At the PBEsol ΔSCF on r2SCAN geometries level, Ti on Hf's site next to Zr on Hf's site in monoclinic HfO2 in P21/c (charge 0, atom: Ti with 7 O at 1.89 to 2.31 Å, part of the defect) (remark: such values missed their lab check, which had only other elements) shows a Ti 2p core-level shift with respect to Ti_Hf in the 0 charge state of 0.00 eV.
At the rev-vdW-DF2 level, the band of the antisymmetric deformation of CH3 bonded to N (mixed with the umbrella of CH3 bonded to N; the lower in wavenumber of 2 such; 2 modes per cell) at the reacting site after the step SiMe3(NMe2) → SiMe3* + NMe2* on bare GaN(10-10) (1.0 nm² cell) (remark: the product may have lower forms) shows an intensity-weighted band center in the harmonic approximation of 1389 cm-1.
At the HSE06 level, the Si-site vacancy in the interface region of SiO2 on a 4H-SiC(11-20) substrate (interface 1, 2.3 Å deep in SiC (4H polytype), site with C coordination number 4) (remark: one site in one model; the defect moves or rebonds away from this site) shows a total spin magnetization in charge state -1 of 1 μ_B, a d(C–C), shortest across the vacancy in the -1 charge state of 1.53 Å and a largest local magnetic moment by Hirshfeld analysis, on C, charge state -1 of 0.46 μ_B.
According to r²SCAN, O at the Ir/TaN coincidence phase boundary, (111) plane of Ir against the N-terminated (0001) plane of WC-type TaN (most stable interstitial site that displaces no host atom, one solute atom per 1.02 nm², matched at 16:13 surface cells, rotated by 13.9°, TaN strained by 2.7% and 2.7%) (remark: not checked against measurements; an idealized interface, with no sites tried inside the TaN) has an E_seg relative to a substitutional site in bulk Ir (negative if bound) of -2.21 eV.
According to HSE06, Ni on W's site beside a vacancy of S in free-standing monolayer 2H-WS2 (remark: such values missed their lab check) has a (0/+) defect level above the top of the valence band of 0.34 eV, a donor ionization energy (0/+) of 2.02 eV, a (+1/0) transition level referenced to vacuum of -5.77 eV, an acceptor ionization energy (-/0) of 1.57 eV, a (-/0) defect level below the bottom of the conduction band of 0.79 eV and a (0/-1) transition level referenced to vacuum of -4.54 eV.
At the r²SCAN level, an In atom (neighbours O at 2.02, 2.06, 2.06, 2.15 and 2.47 Å; nearest metal In at 3.31 Å; 3.27 Å from the defect) at interstitial H (charge +1; as a hydroxyl; nearest metals In at 2.6 Å, In at 2.7 Å, In at 3.1 Å, In at 3.3 Å and In at 3.4 Å) in amorphous In2O3 (remark: such values missed their lab check, which had only other elements; a learned potential made the glass; includes a lasting rearrangement of the glass) shows a quadrupole coupling constant C_Q of ¹¹⁵In of 246 MHz and a quadrupolar asymmetry parameter η_Q of 0.82.
According to r2SCAN+rVV10, an O atom (in a molecule with no bond to the surface; bonded to C and Hf; accepting an H bond from O) of intact adsorbed Hf(MeCp)2Me(OMe) on (0001)-oriented α-Al2O3 with its surface hydroxylated to 15.3 bridging OH per nm² (at a coverage of 0.73/nm²) has a d_O-C of 1.41 Å, a d_O-Hf of 1.98 Å, a H-to-acceptor distance in the hydrogen bond received from oxygen of 2.13 Å and a vertical distance above the highest heavy atom of the adsorbate-free surface of 3.0 Å.
According to HISS, a Ga vacancy near the interface of pseudomorphic Al0.5Ga0.5N on GaN(0001) (1.0 Å into the GaN from interface 1, the Ga face, (0001), of GaN against Al0.5Ga0.5N, at a site bonded to 4 N) (remark: one site in one model; a metastable level in HSE06; the defect moves or rebonds away from this site; a broken-symmetry spin state; the same calculation in HSE06 missed its lab check) has a trap energy E_T − E_V for the +2/+1 transition, with respect to the GaN valence band of 0.26 eV.
According to HISS, interstitial Ru in 4H-SiC in P63mc (net spin 1 μB at charge -1 and 0 μB at charge -2) (remark: such values missed their lab check) has a vertical PL energy, conduction band electron captured by the defect at q = -1 of 0.17 eV, a vertical absorption energy for exciting an electron from the defect at charge -2 to the conduction band of 1.36 eV, a vertical emission energy for radiative capture of a hole by the defect in charge state -2 of 2.32 eV and a vertical photoionisation energy for hole release from charge state -1 of 3.51 eV.
At the HISS level, the Al-O pair (Al_Si–O_N) in β-Si3N4 (at the N site with 3 Si neighbors (average distance 1.73 Å), spin moment 0 μB in the 0 charge state and 1 μB in the -1 charge state) (remark: one charge is never the lowest (negative U); this method missed its lab check) shows an acceptor ionization energy (-/0) of 5.89 eV and a (-/0) defect level below the bottom of the conduction band of 0.73 eV.
According to r2SCAN with semicore states, an O atom (bonded to 1 In and 3 Zn at 1.96 to 2.19 Å) in amorphous In-Ga-Zn oxide (In:Ga:Zn = 2:1:3) (defect-free, quenched sample 5) (remark: such values missed their lab check; a learned potential made the glass) has a C_Q (e²qQ/h) of ¹⁷O of -2.36 MHz.
At the LAK on r2SCAN geometries level, an In atom (bonded to 5 O; 3.51 Å from the defect) at interstitial H (charge -1; as a hydroxyl; nearest metals Zn at 2.1 Å, Zn at 2.4 Å, In at 2.7 Å, In at 2.8 Å and In at 2.9 Å) in amorphous In-Zn-O with In:Zn = 2:1 (remark: such values missed their lab check, which had only other elements; a learned potential made the glass; it may ionize in a larger cell; metals trap two of the electrons, and in HSE06 such forms are almost never as stable as charge +1) shows a quadrupole coupling constant C_Q of ¹¹⁵In of 208 MHz.
At the transition-state theory with Eckart tunneling on r2SCAN-D4//ωB97X-D3(BJ) level, the gas-phase ligand-exchange reaction SiH(CH3)3 + GeH4 → SiH2(CH3)2 + GeH3CH3 (remark: not checked against measurements) shows a log10 rate constant (cm3 molecule-1 s-1, 100 °C, high-P limit) of -57.7, a log10 rate constant (cm3 molecule-1 s-1, 200 °C, high-P limit) of -48.4, a log10 rate constant (cm3 molecule-1 s-1, 300 °C, high-P limit) of -42.3 and a log10 rate constant (cm3 molecule-1 s-1, 400 °C, high-P limit) of -37.9.
At the r2SCAN+rVV10 level, the germanium (111) surface, fully chlorine-terminated with one Cl per top Ge atom, after adsorbing 4.8 Cl per nm² (1.25 nm² surface cell) (remark: a rebuilt layer, which a real surface needn't reach) shows a mean net atomic charge (Bader) of added Cl with 1 Ge neighbours of -0.50 e and a mean Cl-Ge bond length for added Cl bonded to 1 Ge of 2.146 Å.
At the rev-vdW-DF2 level, H abstraction from adsorbed SiHOC(CH3)(CHC(CH3)(O)) to give adsorbed SiOC(CH3)(CHC(CH3)(O)) and adsorbed H on the Sc/Si-terminated ScSi(010) surface (axes c < a < b) (remark: this method missed its lab check; the barrier may be too low, as DFT didn't follow the whole path) shows an E_TS − E_IS, with the adsorbed reactant as initial state of 0.80 eV.
According to optB86b-vdW on r2SCAN geometries, K migration by the vacancy mechanism in RhAl in Pm-3m (on Rh's site, paired with a vacancy of Rh, rich limits set by the pure elements or spontaneous vacancies, ignoring other compounds) (remark: the same calculation in r2SCAN missed its lab check; may not be converged with the cell's size; an upper bound; diffusion in real samples may be far faster) has a diffusion activation energy at the equilibrium vacancy concentration under Rh-rich conditions of 4.64 eV and a diffusion activation energy at the equilibrium vacancy concentration under Al-rich conditions of 2.91 eV.
According to PBEsol ΔSCF on r2SCAN+rVV10 geometries, an In atom (bonded to 4 W of the surface) of reacted InCl3 (split into In (on W) and 3 × Cl (on W)) on bare W(110) surface (at a coverage of 0.88/nm²) (remark: its lab check passed, but had no case like this; its calibration, in a metal, may not carry over; other products may be lower) has a BE(In 3d5/2) relative to the Fermi edge with single-line experimental calibration of 443.27 eV.
According to r2SCAN+rVV10, a surface Ru atom (bonded to 6 Al and 4 Ru, and to 2 C of the adsorbate; 0.1 Å above the adsorbate-free surface's top heavy atom; one of 2 alike) beside intact adsorbed Pt(MeCp)Me3 on clean RuAl(110) surface (at a coverage of 1.00/nm²) (remark: partly dissociated, with a bond stretched by over 18%; at best metastable, as a reacted form is lower) has a Ru-Al bond length (min) of 2.52 Å, a longest Ru–Al bond of 2.65 Å, a smallest bond length d(Ru–Ru) of 2.98 Å, a d_max(Ru–Ru) of 3.05 Å, a length of the shortest ruthenium–carbon bond to the adsorbate of 2.18 Å and a largest Ru(surface)–C(adsorbate) bond distance of 2.25 Å.
According to PBEsol, a Si monomer on Ir(110) (remark: the same calculation in r2SCAN+rVV10 missed its lab check on barriers; a lower route may have been missed) has a hopping diffusion barrier along the second easiest direction of 1.218 eV.
According to r2SCAN+rVV10//rev-vdW-DF2, the reaction MoCl4* + SiCl3* → MoCl3* + SiCl4* on Si-terminated Mo5Si3(110) (remark: this method puts whole depositions too far uphill; a bond is so stretched that an adsorbate may be little more than its pieces) has a reaction energy for separately adsorbed reactants and products of 0.14 eV.
At the HSE06 level, an unsaturated bond on a Si atom bonded to three N atoms, close to the interface of Si3N4 on GaN(1-100) (4.5 Å into the a-Si3N4 from interface 1) (remark: one site in one model; one charge is only metastable; this method missed its lab check; includes rebonding) shows a vertical trap level above E_V of GaN, charge state 0 → +1 of 0.81 eV, a reorganization energy in the final charge state, q = 0 → +1 of 2.43 eV and a mass-weighted atomic displacement on charge capture or emission, ΔQ (+1/0) of 6.8 amu^½ Å.
According to r²SCAN, P substituting for Cu at the Σ5 (310)[001] symmetric tilt grain boundary in θ-CuAl2 (solute coverage 1.1 atoms/nm²) (remark: may include another fault beside the boundary) has a smallest distance between an phosphorus atom and any copper atom of 2.31 Å, a smallest distance between an phosphorus atom and any aluminum atom of 2.35 Å and a segregation-induced normal expansion of the grain boundary, relative to the undecorated boundary of 0.05 Å.
At the RPBE on rescaled r2SCAN geometries level, the bound Cl–vacancy pair, with the vacancy on the Ir site, in IrSi (iridium silicide) in #62 (4 Si and 1 Ir around Cl, counting Ir vacancy formation relative to pure Ir, Cl supplied by HCl with loss of H2) (remark: not checked against measurements) shows an E_sol (no ZPE) of 4.31 eV and a solution energy E_sol with r²SCAN ZPE of 4.32 eV.
At the HSE06 ΔSCF on r2SCAN+rVV10 geometries level, a C atom (in C2H3O2; bonded to 2 O and C) of reacted acetic acid (split into C2H3O2 (on Ta) and H (on O)) on am-Ta2O5 with a surface OH concentration of 4.7 per nm² (at a coverage of 0.79/nm²) (remark: its lab check passed, but had no case like this; one small patch, and a learned potential made the glass; the surface is metastable, as it has a lower form; other products may be lower) shows an E_B(C 1s) (adsorbate-free surface E_vac = 0, calibrated to one experimental line) of 293.52 eV.